Computed values

Compound	Symmetry	System	Method	Result
Ge₂NbTi₂	P4/mbm	neutral missing Ge atom (v_{Ge}), pure-element reservoirs, 40-atom supercell	DFT-PBEsol	ΔE_f 3.38 eV
Hf3NbC2Si2	P3m1	(11-20) surface, 4.8 Å film	TM	vacuum work function 3.40 eV